First-principles data

PBE0 predicts that SnHg2ZnTe4 (space group R3m) has a calculated smallest direct gap of 1.567 eV.

revTPSS gives Nb2Ti3Ir (space group R-3m) a density of states within about 0.2 eV of the Fermi level of 0.979 states/eV per atom.